Simulation summary

r2SCAN+rVV10 predicts that Pb2SrBaBr8 [No. 47] has a hole mass (along a) of 1.1 m_e, a hole mass (along c) of 1.1 m_e and a hole mass (along b) of 1.2 m_e. DFT (r2SCAN) gives Cu2GeTeS2 [Imm2] a hole mass (along a) of 0.19 m_e, a hole mass (along c) of 0.58 m_e and a hole mass (along b) of 5.0 m_e. DFT (r2SCAN) predicts that SrAl2O4 (strontium aluminate) [No. 178] has a hole mass (in the ab plane) of 5.1 m_e and a hole mass (along c) of 2.4 m_e. DFT (r2SCAN) predicts that AcBS3 [No. 33] has a hole mass (along c) of 2.2 m_e, a hole mass (along b) of 6.1 m_e and a hole mass (along a) of 6.1 m_e. r2SCAN+U predicts that MoPaFeO6 [No. 163] has a hole mass (in the ab plane) of 1.9 m_e and a hole mass (along c) of 1.2 m_e. DFT (r2SCAN) predicts that TiAlCa2Si2O9F [No. 1] has a hole mass (at 18° from [1−10]) of 3.9 m_e, a hole mass (at 24° from [111]) of 4.6 m_e and a hole mass (at 11° from [01−1]) of 9.5 m_e. r2SCAN+U predicts that RbGdNiO3 [Cmcm] has a hole mass (along c) of 1.8 m_e and a hole mass (along a) of 27 m_e. DFT (r2SCAN) predicts that Li2Mo4O13 (lithium tetramolybdate) [No. 2] has a hole mass (at 7° from a) of 2.4 m_e and a hole mass (at 13° from b) of 3.1 m_e. r2SCAN+rVV10 gives YbOCl (ytterbium oxychloride) [No. 166] a hole mass (in the ab plane) of 4.8 m_e and a hole mass (along c) of 2.6 m_e. DFT (r2SCAN) predicts that MgSeO4 (magnesium selenate) [No. 62] has a hole mass (along a) of 1.9 m_e, a hole mass (along c) of 2.2 m_e and a hole mass (along b) of 7.5 m_e. DFT (r2SCAN) gives Rb2PbF6 (rubidium hexafluoroplumbate) [No. 164] a hole mass (in the ab plane) of 8.3 m_e and a hole mass (along c) of 17 m_e. DFT (r2SCAN) predicts that sinnerite (Cu6As4S9) has a hole mass (at 10° from b) of 0.38 m_e, a hole mass (at 15° from the normal to the bc plane) of 1.0 m_e and a hole mass (at 7° from the normal to the ab plane) of 2.2 m_e. DFT (r2SCAN) gives IrCaSiO6 [No. 163] a hole mass (in the ab plane) of 4.5 m_e and a hole mass (along c) of 4.5 m_e. DFT (r2SCAN) gives Zn4RbSbO7 [No. 186] a hole mass (in the ab plane) of 2.5 m_e and a hole mass (along c) of 13 m_e. r2SCAN+U predicts that Bi12MnO20 [C2] has a hole mass (normal to the ab plane) of 10 m_e and a hole mass (along a) of 32 m_e. DFT (r2SCAN) predicts that CaGeP2 [No. 122] has a hole mass (in the ab plane) of 0.69 m_e and a hole mass (along c) of 0.25 m_e.